Q: What does RPBE give for an adsorbed silver cluster of 4 atoms on the clean Ti-terminated TiN(111) surface (unreacted with the surface) (remark: the same calculation in r2SCAN+rVV10 missed its lab check; a larger cell may hold a lower, longer shape; the program warned about an electronic state; the slab's magnetism may be an artefact)?
A: The energy of the heaped or upright form less the flat-lying form is 0.98 eV.

Task: estimate the r2SCAN+rVV10 result for tantalum cluster containing 4 atoms on alpha-cristobalite SiO$_2$(101), single silanol density 4.9 per nm² (unreacted with the surface) (remark: this method missed its lab check; may include a change of the surface itself; rests on an intact structure that is metastable against reacting with the surface).
Answer: energy of the heaped or upright form less the flat-lying form -0.52 eV